| compound | system | functional | remark | Ti 2p3/2 binding energy shift relative to the substrate peak [eV] |
|---|---|---|---|---|
| bare TiN(100) | surface Ti atom (bonded to 5 N, and to N of the adsorbate; 0.2 Å above the adsorbate-free surface's top heavy atom) beside the adsorbed product of the step Hf(NMe2)4 → Hf(NMe2)3* + NMe2*, coverage 0.86 per nm² | PBEsol ΔSCF on r2SCAN+rVV10 geometries | its lab check passed, but had no case like this; the program warned about the relaxation's electronic state; the product may have lower forms | 0.40 |
| bare C54-phase TiSi<sub>2</sub>(001) | surface Ti atom (bonded to 5 Si, and to O of the adsorbate; level with the adsorbate-free surface's top heavy atom) beside reacted O2 (split into 2 × O (on Si and Ti)), adsorbate coverage of 0.64 per nm² | RPBE ΔSCF on r2SCAN+rVV10 geometries | its lab check passed, but had no case like this; the thin slab distorts; the surface is metastable, as it has a lower form; other products may be lower | 0.94 |